First-principles data

Sn₂LaKO₆ in #121, -2.25% equibiaxial strain in (001) by GGA-PBEsol -> length of lattice vector a 5.530 angstrom, cell parameter along the c axis 8.422 angstrom, theoretical density 6.594 g cm⁻³, average distance from each atom to its closest neighbor 2.149 angstrom, shortest K nearest-neighbour distance 2.704 angstrom, maximum first-shell bond length around potassium 3.475 angstrom
SnHfO₄ in #65, ε = +2.4% along [001], all other strain components zero by GGA-PBEsol (remark: without LO-TO splitting) -> top zone-centre optical mode 736 cm-1
Sn₃As₄ in #215 by PET-OMat-S (machine-learned potential) -> polycrystalline longitudinal sound velocity 3.304 km/s, aggregate shear-wave velocity VS 1.950 km/s, Debye temperature from elastic constants 209.2 K
IrCo₂RuSi₈ in #160 by GGA-PBE -> enthalpy of formation -0.42 eV/atom
HgPb₂Se₂Te in #71 by WC (remark: doubtful) -> DOS near EF (about ±0.2 eV) 0.293 states/eV per atom
Mo₃TaN₄ in #10 by PET-MAD-S 1.6 (machine-learned potential) -> arithmetic mean of the Voigt and Reuss shear moduli 164.5 GPa, Hill Young's modulus EH 413.4 GPa, Hill-averaged Poisson ratio 0.257, polycrystalline longitudinal sound velocity 6.862 km/s, aggregate shear-wave velocity VS 3.926 km/s, Debye temperature from elastic constants 598.7 K
BiK₂SbTe₄ in #12 by PET-OMat-S (machine-learned potential) -> mean atomic volume 37.3 Å3/atom
Cd₄SiS₆ in #9, shear strain of +5.4% between the [010] and [100] directions by HSE06+D3(BJ) -> calculated Eg^dir 2.604 eV; vs experiment: unstrained Cd4SiS6 (monoclinic, Cc): band gap = 2.75 eV
AlIn₂N₂Sb in #156 by HSE06 hybrid DFT -> calculated band-gap energy 0.00 eV
PbHfMgSrO₆ in #25 by GGA-PBEsol -> theoretical density 6.779 g cm⁻³, average distance from each atom to its closest neighbor 2.095 angstrom, length of lattice vector a 5.813 angstrom, b lattice parameter 5.880 angstrom, cell parameter along the c axis 4.254 angstrom, mean distance between the lead site and the 5 closest atoms 2.123 angstrom
Ga4Al3As7 in Cm by MACE-MPA-0 (machine-learned potential) -> B0 73 GPa
Ga2PCl in P3m1 by MS2 -> DOS near EF (about ±0.4 eV) 0.148 states/eV per atom